Crystal; Space group; System; Theory; Result; lab value
Hg2ZnSb2; P3m1; -; LAK; electronic DOS in a window of about ±0.2 eV centered on the Fermi energy 0.397 states/eV per atom; -
NbS2H; R3m; -; RPA@r²SCAN; formation energy from the elements -0.99 eV/atom; -
Heusler Co2FeGa; -; -; r²SCAN+SOC; net magnetic moment μ 1.29 μB per atom; saturation moment per atom 1.3 μB (low temperature compared to Tc, SQUID magnetometry)
RbAuTeSe2; C2/c; -; GGA-PBEsol; "harmonic average of the effective mass of holes over crystal directions 0.525 m0; G_VRH 8.51 GPa; polycrystalline Young's modulus (Hill) 22.30 GPa; Voigt-Reuss-Hill Poisson ratio ν_VRH 0.310; longitudinal sound speed in the polycrystalline material 2.222 km s⁻¹"; -
Li2AlGaTe4; Pc; -; r²SCAN; mean atomic volume 30.1 Å^3/atom; -
Ba4Ta2O9; P63/m; +1.2% uniaxial strain along [1-100]; HSE; calculated energy gap 5.58 eV; -
ordered Sn0.8Ge0.2Te; I4/mmm; uniaxially strained by -1.5% along [001]; PET-OMAD-S (machine-learned potential); mean atomic volume 29.5 Å^3/atom; -
ZrCrSi4C6; Pmm2; uniaxially strained by -1% along [001]; PET-OMat-S (machine-learned potential); "E_strain 0.745 meV atom⁻¹; stress along the uniaxial loading direction (positive for tension) -2.129 GPa"; -
Pd5Au2Cu; I4/mmm; -; WC; electronic DOS in a window of about ±0.2 eV centered on the Fermi energy 1.048 states/eV per atom; -
Ca2RuPtO6; C2/m; -; LDA; net magnetic moment μ 0.14 μB per atom; -
iridium monosilicide; Pmmn; -; GGA-PBEsol; "electronic DOS in a window of about ±0.2 eV centered on the Fermi energy 0.444 states/eV per atom; mean Fermi velocity ⟨vF⟩ 5.189 10⁵ m/s"; -
In5Zn; Pmma; -; LDA (VWN); electronic DOS in a window of about ±0.4 eV centered on the Fermi energy 0.424 states/eV per atom; -